Calculated properties

CaLaNi$_2$Ge$_2$ (P$\bar{3}$m1, No. 164)
functional: DFT-r2SCAN
remark: the magnetic order is undecided
magnetic moment: 0.00 μB per atom

Li$_{15}$Nb$_{16}$O$_{48}$ (R3, No. 146)
functional: DFT-r2SCAN
magnetic moment: 0.01 μB per atom

Cu$_5$Zn$_4$Te$_3$O$_{18}$ (C2/c, No. 15)
functional: DFT-r2SCAN
remark: the magnetic order is undecided
magnetic moment: 0.00 μB per atom

Ti$_4$Co$_4$Ge$_7$ (I4/mmm, No. 139)
functional: DFT-r2SCAN
magnetic moment: 0.00 μB per atom

Y5Pb3 (P63/mcm)
functional: r2SCAN+rVV10
remark: the magnetic order is undecided
magnetic moment: 0.04 μB per atom

Cu$_3$AlSe$_4$ (I$\bar{4}$2m, No. 121)
functional: DFT-r2SCAN
magnetic moment: 0.00 μB per atom

Pd$_4$Te$_3$Cl$_4$ (P$\bar{1}$, No. 2)
functional: HSE06+D3
magnetic moment: 0.00 μB per atom

Na$_2$W$_2$O$_7$ (Cmc2$_1$, No. 36)
functional: DFT-HSE06
magnetic moment: 0.00 μB per atom

α-LiGaO$_2$
functional: HSE06+D3
magnetic moment: 0.00 μB per atom

Pm15YSe8O48 (P1)
functional: DFT-r2SCAN
remark: 4f moments left out
magnetic moment: 0.00 μB per atom

ordered Sr$_{0.25}$Ca$_{1.75}$Zr$_3$O$_8$ (Cm, No. 8)
functional: DFT-r2SCAN
magnetic moment: 0.00 μB per atom

Sn$_7$W$_8$TcO$_{32}$ (C2, No. 5)
functional: DFT-r2SCAN
magnetic moment: 0.00 μB per atom

Sc$_3$Zn$_3$N (Fd$\bar{3}$m, No. 227)
functional: DFT-r2SCAN
magnetic moment: 0.00 μB per atom

TiTe$_7$Se$_8$O$_{32}$ (P1, No. 1)
functional: r2SCANh
magnetic moment: 0.00 μB per atom

ZnIn$_2$SnSb$_4$ (I$\bar{4}$2m, No. 121)
functional: HSE06+D3
magnetic moment: 0.00 μB per atom

Ca$_4$Ta$_6$O$_{19}$ (I23, No. 197)
functional: r2SCAN+rVV10
magnetic moment: 0.00 μB per atom

AuAsSe (Pnma, No. 62)
functional: DFT-r2SCAN
magnetic moment: 0.00 μB per atom

rock-salt YS (Fm-3m)
functional: DFT-r2SCAN
magnetic moment: 0.00 μB per atom

sillenite Bi$_{12}$GaO$_{20}$
functional: r2SCAN+rVV10
magnetic moment: 0.00 μB per atom

Hf7Sn8RuF48 (I4/mmm)
functional: r2SCAN0
remark: the magnetic order is undecided
magnetic moment: 0.03 μB per atom

MnCu$_8$ (I4/mmm, No. 139)
functional: DFT-r2SCAN
magnetic moment: 0.00 μB per atom

Hg8Zn3NiSe12 (P1)
functional: r2SCAN+rVV10
magnetic moment: 0.00 μB per atom

Gd$_2$OSe$_2$ (Pnma, No. 62)
functional: DFT-r2SCAN
magnetic moment: 0.00 μB per atom

ZrVGe (I4/mmm, No. 139)
functional: r2SCAN+rVV10
magnetic moment: 0.00 μB per atom